We ran r2SCAN molecular dynamics on the recoil ejection of Br from the surface of reconstructed a-Al₂O₃ surface with OH, where Br has displaced OH at 0.9 per square nanometre (one trajectory with 6.992 eV imparted along the outward normal to Br lying 0.55 Å below the uppermost atom and held to the surface by 1 Br-Al bond, 1.11 nm² surface cell at 0 K) (remark: the fragment may still share charge with the slab where its flight was stopped; a learned potential made the glass) and found that its kinetic energy of the Br along the normal (at 13.3 fs) is 6.33 eV, its kinetic energy of the Br along the normal (at 26.8 fs) is 5.34 eV, its kinetic energy of the Br along the normal (at 40.3 fs) is 4.50 eV, its kinetic energy of the Br along the normal (at 56.8 fs) is 3.72 eV, its kinetic energy of the Br along the normal (at 73.3 fs) is 3.17 eV and its kinetic energy of the Br along the normal (at 92.8 fs) is 2.69 eV.